| Compound | Space group | System | Method | Remark | Substitutional energy [eV] |
|---|---|---|---|---|---|
| Ti<sub>3</sub>Cu<sub>3</sub>O | Fd-3m, cubic | Ag-for-Ti substitution, 1 in 12 | HSE06 | - | 1.39 |
| InSeS | P2<sub>1</sub>/c, monoclinic | Cd-for-In substitution, 1 in 8 | r2SCAN+D3(BJ) | - | 1.16 |
| SrZn2Al6 | P4/mmm | Ca substituting for Sr, 1 in 4 | HSE06 | doubtful: it includes the strain energy of another functional's geometry | -0.11 |
| δ′-Ti<sub>2</sub>N | - | Sr-for-Ti substitution, 1 in 20 | TM | doubtful: it includes the strain energy of another functional's geometry | 4.25 |
| WAlO<sub>4</sub> | C2/m, monoclinic | Hf-for-W substitution, 1 in 8 | r2SCAN | - | -3.53 |
| HfB<sub>2</sub> | P-3m1, trigonal | Al-for-B substitution, 1 in 36 | r2SCAN+D3(BJ)-ATM | - | 3.81 |
| Pt<sub>2</sub>Ge | P31m, trigonal | Be-for-Ge substitution (site 1 of 2), 1 in 9 | HSE06 | - | -0.10 |
| ZrIr<sub>5</sub>P | P4/mmm, tetragonal | Nb-for-Zr substitution, 1 in 4 | MACE-MPA-0 (machine-learned potential) | - | 0.56 |
| Zr<sub>6</sub>NbC<sub>7</sub> | R-3m, rhombohedral | Mn-for-Zr substitution (site 1 of 3), 1 in 18 | PBEsol | - | 3.79 |
| Ti<sub>3</sub>Pt<sub>2</sub>Si<sub>3</sub> | Cmcm, orthorhombic | Ta-for-Ti substitution (15-fold site), 1 in 18 | PBEsol | - | 0.55 |
| YAu<sub>2</sub>Al<sub>4</sub>Si | P4/nmm, tetragonal | Pt-for-Au substitution (5-fold site), 1 in 8 | vdW-DF-cx | doubtful: it includes the strain energy of another functional's geometry | -1.37 |
| Ta<sub>2</sub>Si | I4/mcm, tetragonal | Mo-for-Ta substitution, 1 in 16 | MS-PBEl | doubtful: it includes the strain energy of another functional's geometry | 0.40 |
| hexagonal GaTe | P63/mmc | Ir substituting for Te, 1 in 16 | r2SCAN+D3(BJ) | - | 3.21 |
| Bi2Te3-type In<sub>2</sub>Te<sub>3</sub> | - | Sb-for-In substitution, 1 in 14 | rVV10 | - | 0.29 |
| La<sub>2</sub>Pt<sub>4</sub>Ga<sub>3</sub>Si | C222, orthorhombic | Hg-for-Ga substitution (5-fold site), 1 in 9 | PET-OMat-S (machine-learned potential) | - | 1.35 |
| orthorhombic RuB<sub>2</sub> | - | Ti-for-Ru substitution, 1 in 8 | BEEF-vdW | doubtful: it includes the strain energy of another functional's geometry | -0.92 |